Calculated properties

When a (111) slab of antifluorite potassium hexachloroplatinate (17.3 Å thin film) is calculated with PBE, the electron affinity (EA) is 4.8 eV.